Calculated properties

According to SCAN+rVV10, a neutral C vacancy (site 5 of 6) in Ta3Nb2TiC6 in P1 (24-atom cell, from the pure elements) (remark: doubtful: it includes the strain energy of another functional's geometry) has a formation enthalpy of 0.67 eV. According to PET-MAD-S 1.6 (machine-learned potential), a neutral Ga vacancy (5-fold site) in YCu2Ga2 in P4/nmm (30-atom cell, from the pure elements) has a formation enthalpy of 1.98 eV. According to SevenNet-l3i5 (machine-learned potential), a neutral iron vacancy in orthorhombic Cu₂Fe₂La₃Si₄ in Immm (33-atom cell, from the pure elements) has a formation enthalpy of 0.90 eV. According to GGA-PBEsol, a neutral Pd vacancy (site 2 of 4) in Mg2TiPd9 in P4/mmm (48-atom cell, from the pure elements) has a formation enthalpy of 1.52 eV. According to HSE, neutral platinum on the titanium site (site 1 of 4) in rhombohedral ordered TiPtGe₀.₂₅Si₀.₇₅ in R3m (36-atom cell, from the pure elements) (remark: doubtful: it includes the strain energy of another functional's geometry) has a formation enthalpy of 4.32 eV. According to r²SCAN, neutral gallium on the indium site (5-fold site) in tetragonal ordered CaZn₂In₁.₅Ga₀.₅ in P-4m2 (30-atom cell, from the pure elements) has a formation enthalpy of -0.23 eV. According to r²SCAN, neutral gold on the copper site in cubic Cu₄AuLa in F-43m (24-atom cell, from the pure elements) has a formation enthalpy of -0.52 eV. According to MACE-MPA-0 (machine-learned potential), neutral aluminum on the cobalt site in tetragonal AlGa₄Co in I4/mcm (24-atom cell, from the pure elements) has a formation enthalpy of 2.13 eV.